Calculated properties

compound	symmetry	case	functional	remark	result
zinc-blende beryllium telluride	-	platinum atom occupying a beryllium lattice site, sublattice concentration 1/16	PBEsol+U	doubtful: the moment doesn't fit the electron count, so bands are partly filled on this k-mesh	cell spin magnetic moment 0.885 μB; largest single-site spin moment (m_max) 0.312 μB
delafossite copper indium oxide	R3̄m, rhombohedral	gadolinium atom occupying an indium lattice site, sublattice concentration 1/7	DFT-PBEsol	-	cell spin magnetic moment 7 μB; largest single-site spin moment (m_max) 6.834 μB
Mg2CdZn4O7	Cm	neutral Mg vacancy (site 1 of 2), 28-atom cell	DFT-r2SCAN	doubtful	cell spin magnetic moment 0.000 μB
CrSb₃S₈	R3̄m, rhombohedral	neutral vacant sulfur site (next to 3 Sb), 24-atom supercell	HSE12s	-	cell spin magnetic moment 3.613 μB; largest single-site spin moment (m_max) 2.907 μB